Compound  Case  Functional  Remark  Initial-state chemical shift of the Zn 1s binding energy from its mean in the defect-free film [eV]  Defect-induced initial-state shift in the Zn 1s binding energy of the same atom [eV]
non-crystalline In-Zn oxide of metal composition In:Zn = 2:1  Zn atom (bonded to 4 O; 3.75 Å from the defect) at an O vacancy holding one H (charge -1; as H on metal; the missing O was bonded to 3 In; nearest metals In at 2.0 Å, In at 2.0 Å, In at 2.2 Å, In at 3.3 Å and In at 3.8 Å)  r2SCAN meta-GGA  not checked against measurements; a learned potential made the glass; the structure isn't a minimum in HSE06; it may ionize in a larger cell; metals trap two of the electrons, and in HSE06 such forms are almost never as stable as charge +1; includes a lasting rearrangement of the glass; without the cell's charged background, about 0.2 eV higher per unit of positive charge; with the core hole its sign may differ  -0.41  -0.51
amorphous phase of In-Ga-Zn-O with 5:1:6 cation stoichiometry  Zn atom (bonded to 4 O; 2.36 Å from the defect) at interstitial H (charge -1; as a hydroxyl; nearest metals Zn at 2.4 Å, Zn at 2.5 Å, In at 2.6 Å, In at 2.6 Å and In at 3.1 Å)  r2SCAN meta-GGA  not checked against measurements; a learned potential made the glass; it may ionize in a larger cell; metals trap two of the electrons, and in HSE06 such forms are almost never as stable as charge +1; includes a lasting rearrangement of the glass; without the cell's charged background, about 0.2 eV higher per unit of positive charge; with the core hole its sign may differ  0.17  -0.11
non-crystalline In-Zn oxide of metal composition In:Zn = 1:5  Zn atom (bonded to 4 O; 2.76 Å from the defect) at interstitial H (charge +1; as a hydroxyl; nearest metals Zn at 2.4 Å, Zn at 2.4 Å, Zn at 2.4 Å, Zn at 2.5 Å and Zn at 2.5 Å)  r2SCAN meta-GGA  not checked against measurements; a learned potential made the glass; without the cell's charged background, about 0.2 eV higher per unit of positive charge; with the core hole its sign may differ  0.20  0.12
low-density amorphous InGaZnO₄ (5.24 g/cm³)  Zn atom (bonded to 4 O; 3.53 Å from the defect) at an O vacancy holding two H (charge 0; as two H on metals; the missing O was bonded to 2 In and 2 Zn; nearest metals In at 1.9 Å, In at 2.2 Å, Zn at 2.3 Å, Zn at 2.3 Å and Ga at 3.4 Å)  r2SCAN meta-GGA  not checked against measurements; a learned potential made the glass; with the core hole its sign may differ  0.55  0.12
amorphous phase of In-Ga-Zn-O with 2:3:1 cation stoichiometry  Zn atom (bonded to 4 O; 3.22 Å from the defect) at an O vacancy holding one H (charge -1; as H on metal; the missing O was bonded to 1 In and 2 Ga; nearest metals Ga at 2.0 Å, In at 2.1 Å, Ga at 2.2 Å, Ga at 2.6 Å and Ga at 3.4 Å)  r2SCAN meta-GGA  not checked against measurements; a learned potential made the glass; it may ionize in a larger cell; metals trap two of the electrons, and in HSE06 such forms are almost never as stable as charge +1; without the cell's charged background, about 0.2 eV higher per unit of positive charge; with the core hole its sign may differ  0.32  0.04
amorphous phase of In-Ga-Zn-O with 1:4:1 cation stoichiometry  Zn atom (bonded to 5 O; 3.14 Å from the defect) at an O vacancy holding one H (charge +1; as H on metal; the missing O was bonded to 3 Ga; nearest metals Ga at 1.8 Å, Ga at 2.0 Å, Ga at 2.2 Å, Ga at 3.1 Å and Zn at 3.1 Å)  r2SCAN meta-GGA  not checked against measurements; a learned potential made the glass; without the cell's charged background, about 0.2 eV higher per unit of positive charge; with the core hole its sign may differ  0.13  0.06
amorphous phase of In-Ga-Zn-O with 1:1:2 cation stoichiometry  Zn atom (bonded to 4 O; 3.07 Å from the defect) at interstitial H (charge -1; as H on metal; nearest metals Zn at 1.7 Å, Zn at 1.8 Å, Ga at 2.2 Å, Zn at 2.9 Å and Zn at 3.1 Å)  r2SCAN meta-GGA  not checked against measurements; a learned potential made the glass; usually not the lowest form at this charge; includes a lasting rearrangement of the glass; without the cell's charged background, about 0.2 eV higher per unit of positive charge; with the core hole its sign may differ  -0.46  0.01
non-crystalline In-Zn oxide of metal composition In:Zn = 1:2  Zn atom (bonded to 4 O; 3.85 Å from the defect) at an O vacancy (charge 0; the missing O was bonded to 1 In and 3 Zn; nearest metals In at 1.3 Å, Zn at 1.7 Å, Zn at 2.4 Å, Zn at 2.6 Å and Zn at 3.5 Å)  r2SCAN meta-GGA  not checked against measurements; a learned potential made the glass; with the core hole its sign may differ  -0.34  -0.13
amorphous phase of In-Ga-Zn-O with 3:1:2 cation stoichiometry  Zn atom (bonded to 5 O; to 4 O without the defect; 2.76 Å from the defect) at an O vacancy (charge +2; the missing O was bonded to 3 In and 1 Zn; nearest metals In at 2.4 Å, In at 2.5 Å, In at 2.6 Å, Zn at 2.8 Å and In at 3.5 Å)  r2SCAN meta-GGA  not checked against measurements; a learned potential made the glass; without the cell's charged background, about 0.2 eV higher per unit of positive charge; with the core hole its sign may differ  0.33  0.29
amorphous phase of In-Ga-Zn-O with 4:2:3 cation stoichiometry  Zn atom (bonded to 4 O; 2.00 Å from the defect) at an O vacancy (charge +2; the missing O was bonded to 2 In, 1 Ga and 1 Zn; nearest metals Zn at 2.0 Å, In at 2.2 Å, Ga at 2.3 Å, In at 2.6 Å and Zn at 3.1 Å)  r2SCAN meta-GGA  not checked against measurements; a learned potential made the glass; without the cell's charged background, about 0.2 eV higher per unit of positive charge; with the core hole its sign may differ  -0.08  -0.45
non-crystalline In-Zn oxide of metal composition In:Zn = 1:3  Zn atom (with a share of the trapped electrons; neighbours O at 1.96, 2.00 and 2.15 Å; nearest metal Zn at 2.60 Å; 1.76 Å from the defect) at an O vacancy holding one H (charge -1; as H on metal; the missing O was bonded to 1 In and 3 Zn; nearest metals Zn at 1.5 Å, Zn at 1.8 Å, In at 2.0 Å, Zn at 2.5 Å and Zn at 3.1 Å)  r2SCAN meta-GGA  not checked against measurements; a learned potential made the glass; it may ionize in a larger cell; metals trap two of the electrons, and in HSE06 such forms are almost never as stable as charge +1; without the cell's charged background, about 0.2 eV higher per unit of positive charge; with the core hole its sign may differ  1.07  0.78
amorphous phase of In-Ga-Zn-O with 1:2:1 cation stoichiometry  Zn atom (bonded to 4 O; 3.06 Å from the defect) at an O vacancy (charge 0; the missing O was bonded to 3 In and 1 Ga; nearest metals In at 1.3 Å, Ga at 2.0 Å, In at 2.4 Å, In at 2.5 Å and Zn at 3.1 Å)  r2SCAN meta-GGA  not checked against measurements; a learned potential made the glass; with the core hole its sign may differ  0.20  -0.22
amorphous phase of In-Ga-Zn-O with 1:1:4 cation stoichiometry  Zn atom (bonded to 4 O; 3.90 Å from the defect) at an O vacancy (charge 0; the missing O was bonded to 1 In, 1 Ga and 1 Zn; nearest metals Ga at 1.4 Å, Zn at 1.5 Å, In at 2.8 Å, Ga at 3.3 Å and Zn at 3.5 Å)  r2SCAN meta-GGA  not checked against measurements; a learned potential made the glass; with the core hole its sign may differ  -0.19  -0.11
amorphous phase of In-Ga-Zn-O with 10:1:1 cation stoichiometry  Zn atom (bonded to 4 O; 3.18 Å from the defect) at an O vacancy (charge +2; the missing O was bonded to 3 In; nearest metals In at 2.4 Å, In at 2.6 Å, In at 2.9 Å, In at 2.9 Å and Zn at 3.2 Å)  r2SCAN meta-GGA  not checked against measurements; a learned potential made the glass; without the cell's charged background, about 0.2 eV higher per unit of positive charge; with the core hole its sign may differ  0.02  0.19
amorphous phase of In-Ga-Zn-O with 1:3:6 cation stoichiometry  Zn atom (with a share of the trapped electrons; neighbours O at 1.95, 2.02 and 2.27 Å; nearest metal In at 2.60 Å; 3.53 Å from the defect) at interstitial H (charge -1; as a hydroxyl; nearest metals Zn at 2.4 Å, Zn at 2.5 Å, Zn at 2.6 Å, Ga at 2.6 Å and Zn at 3.0 Å)  r2SCAN meta-GGA  not checked against measurements; a learned potential made the glass; metals trap two of the electrons, and in HSE06 such forms are almost never as stable as charge +1; includes a lasting rearrangement of the glass; without the cell's charged background, about 0.2 eV higher per unit of positive charge; with the core hole its sign may differ  0.49  -0.09
amorphous phase of In-Ga-Zn-O with 1:3:2 cation stoichiometry  Zn atom (bonded to 4 O; 2.83 Å from the defect) at an O vacancy (charge +2; the missing O was bonded to 1 In, 1 Ga and 2 Zn; nearest metals In at 2.4 Å, Zn at 2.5 Å, Zn at 2.8 Å, Ga at 3.0 Å and Ga at 3.3 Å)  r2SCAN meta-GGA  not checked against measurements; a learned potential made the glass; without the cell's charged background, about 0.2 eV higher per unit of positive charge; with the core hole its sign may differ  0.64  0.23